{"formula": "Y4Si3", "sg": "No. 220", "xc": "Meep, on r2SCAN", "ER of the wire-grid polarizer (WGP) at 248 nm [dB]": 27.0, "wire-grid polarizer transmittance at 248 nm [%]": 45}
{"formula": "Sc2ZrAg", "sg": "No. 225", "xc": "LDA", "theoretical density [g/cm³]": 6.05, "energy above the convex hull of competing phases [meV atom⁻¹]": 250, "total DOS at the Fermi energy [per eV per atom]": 1.49}